Computed values

- B$_6$N$_5$P (space group Amm2, No. 38): r2SCAN+D3(BJ) lattice constant a 6.735 Å, lattice parameter b 2.603 Å, c 13.75 Å, volumetric mass density 2.286 g/cc, mean nearest-neighbour (NN) spacing 1.480 Å